Calculated properties

According to mBEEF, Mg$_{3}$Cu$_{2}$ in P$\bar{3}$m1 has a near-Fermi-level density of states (DOS, window half-width ≈ 0.2 eV) of 0.447 states/eV per atom.
At the optB86b-vdW level, Mn3N in P6322 (remark: not the ground state) shows a near-Fermi-level density of states (DOS, window half-width ≈ 0.2 eV) of 1.281 states/eV per atom, a spin polarization near the Fermi level of 18.70 % and a maximum local spin moment of 0.909 Bohr magnetons.